Within HSE, palladium substituting for silver in chalcopyrite AGS (I-42d) (doped with 12.5% palladium) is found to have a lattice constant a of 5.779 Å, a lattice constant c of 10.34 Å, a mean distance from the doped site to its 4 nearest neighbours of 2.475 Å and a change in volume per atom of -0.899 %.
Within r²SCAN+rVV10, the intermetallic MgCu5 (10-10) surface (R32) (7.8 Å thick layer) is found to have a work function of 4.12 eV.
Zr2Nb5C3 (zirconium niobium carbide) (R-3m) was studied in GGA-PBEsol, where its density of states within about 0.4 eV of the Fermi level equals 0.780 states/eV per atom.
the intermetallic Fe2Pt4Pd3 (001) surface (C2/m) (15.4 Å thick layer) was studied in r²SCAN (remark: doubtful: it includes the strain energy of another functional's geometry), where its surface energy equals 2.02 J/m².
Within r²SCAN, a neutral Zr vacancy in HfZrMnFe (F-43m) (32-atom cell, from the pure elements) (remark: doubtful: the cell may not be fully relaxed) is found to have a defect formation energy of 2.52 eV.
B2 PdSc was studied in rMS-RPBEl, where its density of states within about 0.4 eV of the Fermi level equals 0.628 states/eV per atom.
Molybdenum substituting for niobium in intermetallic NbAu (Cmme) (1 in every 16 substituted) was studied in r²SCAN, where its lattice constant a equals 3.642 Å, its lattice constant b equals 4.328 Å, its lattice constant c equals 8.921 Å, its mean distance from the doped site to its 12 nearest neighbours equals 2.913 Å and its change in volume per atom equals -0.454 %.
Within r²SCAN, magnesium substituting for silver (next to 10 Ag and 2 Al) in intermetallic Ag2Al (P2/m) (1 in every 16 substituted) is found to have a lattice constant a of 4.976 Å, a lattice constant b of 2.878 Å, a lattice constant c of 7.132 Å, a mean distance from the doped site to its 12 nearest neighbours of 2.876 Å and a change in volume per atom of 0.144 %.